Calculated properties

With DFT-r2SCAN, we obtain for Cu on the Sc sublattice at the Σ3 (112)[1-10] symmetric tilt GB of Cu3Au-structured Al3Sc (most stable solute configuration, Γ = 1/1.64 atoms/nm²) a shortest Cu-Al distance from the solute of 2.66 Å, a shortest Cu-Sc distance from the solute of 2.91 Å, a Bader charge of the Cu solute of -0.91 e and a Voronoi volume of the Cu solute of 17.8 Å³.
Calculations on Cu on the Ni sublattice at the Σ7 (321)[-111] symmetric tilt GB of CsCl-ordered NiAl (most stable solute configuration, Γ = 1/0.92 atoms/nm²) with DFT-r2SCAN yield a shortest Cu-Al distance from the solute of 2.42 Å, a shortest Cu-Ni distance from the solute of 2.59 Å, a Bader charge of the Cu solute of -1.01 e and a Voronoi volume of the Cu solute of 13.7 Å³.
Calculations on Cu at the coincidence interface of Al(111) with Al2-terminated α-Al2O3(0001) (solute at its lowest-energy site, one per 0.83 nm², with Al2O3 strained 2.8% and 2.8% to fit a 3:1 surface-cell match at 30° rotation) with DFT-r2SCAN (remark: an idealized interface, with no sites tried inside the Al2O3; the interface's composition is only metastable) yield a shortest Cu-Al distance from the solute of 2.56 Å, a Hirshfeld magnetic moment of the Cu solute of 0.00 μB and a Voronoi volume of the Cu solute of 15.6 Å³.